DFT results

- peroxide-type STH defect (q = +2) in a-Ga2O3, on atoms within a few Å of an O site at the top of the valence band, originally bonded to Ga at 1.84 Å, Ga at 1.92 Å, Ga at 2.11 Å, Fermi level at the conduction band minimum, against the perfect film: HISS (remark: a learned potential made the glass; not checked against measurements, and a related check on crystals missed; one site in one model) charged-state formation energy (q = +2) 5.61 eV
- amorphous InGaZnO4, In atom (bonded to 5 O; 2.48 Å from the defect) at interstitial H (charge -1; as a hydroxyl; nearest metals In at 2.5 Å, In at 2.5 Å, In at 2.6 Å, Zn at 2.9 Å and Ga at 3.1 Å): r2SCAN (remark: not checked against measurements; a learned potential made the glass; metals trap two of the electrons, and in HSE06 such forms are almost never as stable as charge +1; includes a lasting rearrangement of the glass; without the cell's charged background, about 0.2 eV higher per unit of positive charge; with the core hole its sign may differ) ΔEB(In 1s, initial state) with respect to the pristine-film In average 0.32 eV, In 1s BE shift (initial state only, same atom, defective minus pristine) 0.38 eV
- fluorinated m-HfO2(-111) slab with 18.3 F atoms per nm² of surface, surface Hf atom (bonded to 4 F and 4 O; 2.2 Å below the adsorbate-free surface's top heavy atom) beside intact adsorbed HCOOH, coverage 0.76 per nm²: PBEsol ΔSCF on r²SCAN+rVV10 geometries (remark: its lab check passed, but had no case like this; the surface is metastable, as it has a lower form; a bond of the surface opens; less sure for a transition metal in a compound) XPS chemical shift of Hf 4f7/2 from the substrate component 0.91 eV
- aqueous conversion of [NbOCl(OH)4]²⁻ (distorted octahedral, singlet) to [NbO2Cl(OH)2]²⁻ (trigonal bipyramidal, singlet), balanced by liquid water: ωB97M-V/SMD//B3LYP-D4 with no outer waters (remark: not checked against measurements) standard Gibbs energy difference (products − reactants) at 25 °C 11.9 kJ mol⁻¹
- H_i point defect near the interface of a-Al2O3 on a-In3GaZn2O8, 3.2 Å into the amorphous Al2O3 from interface 1, bonded to 1 O at charge +1, bonded to 3 Al at charge -1: r2SCAN (remark: one site in one model; the same calculation in HSE06 missed its lab check) disproportionation energy U_eff for 2 D^q → D^(q+1) + D^(q−1), q = 0 -2.82 eV
- layered hexagonal (held flat) AlN with O on 12.5% of anion sites and compensating vacancies on 4.17% of cation sites, stress-free, Al46N42O6 cell: r²SCAN+rVV10 (remark: the same calculation in HSE06 missed its lab check) calculated bandgap (counting any defect levels) 4.03 eV
- aluminum phosphide (AlP) [F-43m], Ga_Al at the ISF on the (111) plane, charge 0, relative to its site in the bulk: HSE06 on r²SCAN geometries (VASP) (remark: not checked against measurements) relative energy of the site with local hexagonal stacking 0.4 Å from the fault midplane on the cation-face side 0.008 eV, site energy at 2.8 Å from the fault center toward the anion face (hexagonal stacking) 0.000 eV, relative defect energy ΔE at a cubic (k) site 5.9 Å from the fault mid-plane towards the anion-polar face 0.001 eV
- aqueous [Ga(C2O4)(OH)(H2O)3], octahedral, singlet, ligand bound by 2 carboxyl O; ligand, in any protonation state: oxalate: B3LYP-D4/C-PCM with no outer waters length of the shortest bond between Ga and a carboxyl O of the ligand 1.973 Å, largest distance from Ga to a coordinated carboxyl O atom 1.980 Å, gallium–hydroxide bond length 1.851 Å, shortest Ga–O(water) distance 2.081 Å, length of the longest gallium–water bond 2.100 Å